Computed values

| Crystal | Case | Method | Remark | Result |
|---|---|---|---|---|
| amorphous HfO2 film surface with an areal OH density of 6.7/nm² | reaction O-H* + HfCl4 → O-HfCl3* + HCl at a full inhibitor layer of imidazole (bound by imidazole + OH* → C3H3N2* + H2O; 3.3 per nm²), A = 1.19 nm² per cell | r2SCAN+rVV10 | an unconfirmed saddle; one patch of a glass that a learned potential made | length of the reacting H–Cl bond in the transition-state structure 1.40 angstrom; length of the reacting Hf–O bond in the transition-state structure 2.17 angstrom; length of the reacting O–H bond in the transition-state structure 1.49 angstrom; length of the reacting Hf–Cl bond in the transition-state structure 3.19 angstrom |
| methylated a-SiO2 (SiOCH model) with 2.8 Si-CH3 and 1.4 OH per nm² | Co(CO)3(NO) adsorbed on a full inhibitor layer of (dimethylamino)trimethylsilane (bound by SiMe3(NMe2) + H* → SiC3H9* + C2H7N; 0.7 per nm²), A = 1.45 nm² per cell | transition-state theory on r2SCAN+rVV10 | not checked against measurements; one patch of a glass that a learned potential made; the slab may have a lower form; with estimated vibrations | Arrhenius activation energy for molecular desorption (250 °C) 0.44 eV; log10(A_des / s⁻¹) for molecular desorption at 250 °C 16.8; log10 of the first-order rate constant for molecular desorption in s⁻¹ at 150 °C 11.5; log10 of the first-order rate constant for molecular desorption in s⁻¹ at 250 °C 12.5 |
| bare tungsten(110) | trichloro(cyclopentadienyl)hafnium adsorbed on a full inhibitor layer of butanethiol (bound by BuSH → C4H9S* + ½ H2; 6.1 per nm²), less one molecule per cell,, A = 1.48 nm² per cell | r2SCAN+rVV10 | the reference layer relaxed to a lower form | shortest H···H distance between the molecule and an inhibitor 2.19 angstrom; h(Hf) of the precursor above the uppermost heavy atom of the unperturbed layer 2.0 angstrom; net Bader charge of the adsorbed molecule -0.06 e |
| bare TiN(100) | reaction C4H7O2* → C3H7* + CO2 at a full inhibitor layer of butanoic acid (bound by nPrCOOH → C4H7O2* + ½ H2; 5.6 per nm²), 1.78 nm² cell | optB88-vdW//r2SCAN+rVV10 | r2SCAN+rVV10 missed its lab check on layers' densities and losses | energy of reaction to the adsorbed products 2.38 eV; overall reaction energy to the desorbed, non-interacting products 2.76 eV; desorption energy E_des of the gas-phase product 0.38 eV |